First-principles data

With r2SCAN on r2SCAN+rVV10 geometries, we obtain for the adsorbed product of the step SiH2Cl2 → SiH2Cl* + Cl* on bare (110)-oriented copper surface (adsorbate coverage of 0.93 per nm²) (remark: the product may have lower forms) a work function with the adsorbate of 4.95 eV.